DFT results

compound  symmetry  system  method  remark  result
(100) InNb3O9 surface  C2/c, no. 15  -  the study of adsorption in HSE06+D4 (starting from r²SCAN's structures)  -  HSE06-D4 adsorption energy of OH 0.99 eV
Ti2SiC  P63/mmc  (10-10) surface  the study of adsorption in HSE06+D4 (starting from r²SCAN's structures)  -  HSE06-D4 adsorption energy of OH -1.20 eV; adsorption energy of chlorine from HSE06 with the D4 dispersion correction -1.88 eV; difference in adsorption energies (Cl minus OH) at the HSE06-D4 level -0.69 eV
K2Ti4O9  C2/m  (100) surface  the study of adsorption in HSE06+D4 (starting from r²SCAN's structures)  at this coverage  HSE06-D4 adsorption energy of OH 2.75 eV
ZrTi2S  Cmcm  (130) surface  the study of adsorption in HSE06+D4 (starting from r²SCAN's structures)  -  HSE06-D4 adsorption energy of OH -2.61 eV; adsorption energy of chlorine from HSE06 with the D4 dispersion correction -3.07 eV; difference in adsorption energies (Cl minus OH) at the HSE06-D4 level -0.45 eV